{"formula": "atomic oxygen on a +0.7% strained Sc(0001) surface", "xc": "r2SCAN (VASP, four layers)", "energy of adsorption of oxygen at 1/4 ML surface coverage [eV]": -6.80}
{"formula": "oxygen on a monolayer of Ru on Pd(111) at -2% strain", "xc": "the mean of r2SCAN and BEEF-vdW", "energy of adsorption of oxygen at 1/4 ML surface coverage [eV]": -3.06, "ΔE_ads(O, 1/4 → 1/2 ML) [eV]": -2.69, "adsorption energy E_ads of the O added between 1/2 and 1 ML [eV]": -2.01, "swap energy of the two topmost layers of the oxygen-covered surface [eV per atom]": 0.52}
{"formula": "oxygen on a monolayer of Ni on Co on Ni(111) at -2.5% strain", "xc": "the mean of r2SCAN and BEEF-vdW", "energy of adsorption of oxygen at 1/4 ML surface coverage [eV]": -2.06, "ΔE_ads(O, 1/4 → 1/2 ML) [eV]": -0.89, "adsorption energy E_ads of the O added between 1/2 and 1 ML [eV]": 0.71, "swap energy of the two topmost layers of the oxygen-covered surface [eV per atom]": -0.083}
{"formula": "atomic oxygen on a -2% strained Tc(0001) surface", "xc": "HSE06 (our DFT code, free layers: 2, k points: 12, layers: 4)", "energy of adsorption of oxygen at 1/4 ML surface coverage [eV]": -3.50, "ΔE_ads(O, 1/4 → 1/2 ML) [eV]": -3.19, "ΔΦ at 1/4 ML [eV]": 0.42}
{"formula": "oxygen on Re(0001) at -0.4% strain", "xc": "the mean of r2SCAN and BEEF-vdW", "energy of adsorption of oxygen at 1/4 ML surface coverage [eV]": -3.53, "ΔE_ads(O, 1/4 → 1/2 ML) [eV]": -3.40, "adsorption energy E_ads of the O added between 1/2 and 1 ML [eV]": -2.97, "ΔΦ at 1/4 ML [eV]": 0.16, "ν(O–surface) at 1/4 ML coverage [cm-1]": 548, "swap energy of the two topmost layers of the oxygen-covered surface [eV per atom]": 0.00}
{"formula": "oxygen on a monolayer of Cu on Rh on Cu(111) at +1% strain", "xc": "r2SCAN (our DFT code, four layers)", "energy of adsorption of oxygen at 1/4 ML surface coverage [eV]": -2.08, "ΔE_ads(O, 1/4 → 1/2 ML) [eV]": -0.49}
{"formula": "O-covered Re–Ru–Re(0001) surface", "xc": "r2SCAN (VASP, four layers)", "energy of adsorption of oxygen at 1/4 ML surface coverage [eV]": -3.70, "ν(O–surface) at 1/4 ML coverage [cm-1]": 545}
{"formula": "O/Sc(1 ML)/Y/Sc(0001) system subjected to +2% strain", "xc": "BEEF-vdW (Quantum ESPRESSO, free layers: 2, k points: 12, layers: 4)", "remark": "a layer is far from its own lattice", "energy of adsorption of oxygen at 1/4 ML surface coverage [eV]": -6.41, "ΔE_ads(O, 1/4 → 1/2 ML) [eV]": -6.51}